Calculated properties

O6 Sn1 Zr2 [P42/mnm]; DFT (r2SCAN); electronic permittivity by r2SCAN: 4.44
S3 Sb1 Sc1 [R-3]; DFT (r2SCAN); electronic permittivity by r2SCAN: 10.47
Al1 P1 Si1 [R3m]; DFT (r2SCAN); electronic permittivity by r2SCAN: 9.04
Ba4 H6 Li1 Lu3 O6 [Im-3m]; DFT (r2SCAN); electronic permittivity by r2SCAN: 4.22
Ca3 Nb8 O28 Si4 Sr5 [P1]; DFT (r2SCAN); electronic permittivity by r2SCAN: 5.60
Pb1 S1 Se1 Sr1 [P4/mmm]; DFT (r2SCAN); electronic permittivity by r2SCAN: 9.91
chalcopyrite CdSiAs2 [I-42d]; DFT (r2SCAN); electronic permittivity by r2SCAN: 11.39 [experiment: electronic permittivity = 11.6 (in the basal plane)]
Bi1 F13 O3 Zn7 [P21]; DFT (r2SCAN); electronic permittivity by r2SCAN: 3.13
Bi1 Li1 S2 [Fd-3m]; DFT (r2SCAN); electronic permittivity by r2SCAN: 8.62
Sc3AlO6 [R-3]; DFT (r2SCAN); electronic permittivity by r2SCAN: 4.01
yttrium oxytelluride (Y2O2Te) [Amm2]; DFT (r2SCAN); electronic permittivity by r2SCAN: 5.61
ZnBe3O4 [I-42m]; DFT (r2SCAN); electronic permittivity by r2SCAN: 3.25
Cu1 O6 U1 V1 [P21/c]; DFT (r2SCAN); electronic permittivity by r2SCAN: 5.06
Ge2 Ir2 Ru1 Ti2 [I-42d]; DFT (r2SCAN); electronic permittivity by r2SCAN: 25.96
YSiTe3 [P-31m]; DFT (r2SCAN); electronic permittivity by r2SCAN: 8.99
Cd1 Hg1 Mg2 S4 [I-42m]; DFT (r2SCAN); electronic permittivity by r2SCAN: 5.02